{"compound": "Sn₂GeS₅Se", "space_group": "P3m1, No. 156", "method": "rVV10", "bulk modulus B0 [GPa]": 37}
{"compound": "LaZrPd₂Sb₂", "space_group": "P-3m1, No. 164", "method": "SevenNet-0 (machine-learned potential)", "bulk modulus B0 [GPa]": 94}
{"compound": "CoCuTi₂", "space_group": "Imm2, No. 44", "method": "GGA-PBEsol", "bulk modulus B0 [GPa]": 159}
{"compound": "ZrTaZn", "space_group": "Imma", "method": "GGA-PBEsol", "bulk modulus B0 [GPa]": 136}
{"compound": "Zr₂VIn", "space_group": "P4/mmm, No. 123", "method": "HSE", "bulk modulus B0 [GPa]": 112}
{"compound": "Ru₃PtCu₂Al₆", "space_group": "I4mm, No. 107", "method": "PET-MAD-S 1.6 (machine-learned potential)", "bulk modulus B0 [GPa]": 166}
{"compound": "CdZn₄Al₂", "space_group": "C2/m, No. 12", "method": "PET-OMAD-S (machine-learned potential)", "bulk modulus B0 [GPa]": 71}
{"compound": "SrMgZn₄", "space_group": "P6/mmm, No. 191", "method": "HSE", "bulk modulus B0 [GPa]": 46}
{"compound": "TiHfNbIr", "space_group": "F-43m, No. 216", "method": "GGA-PBEsol", "bulk modulus B0 [GPa]": 192}
{"compound": "Pt7Sn", "space_group": "Fm-3m", "method": "HSE", "bulk modulus B0 [GPa]": 248}
{"compound": "As₂S₅", "space_group": "Fdd2, No. 43", "method": "r²SCAN", "bulk modulus B0 [GPa]": 7}
{"compound": "AlB₂PAs₂", "space_group": "Imm2, No. 44", "method": "GGA-PBEsol", "bulk modulus B0 [GPa]": 116}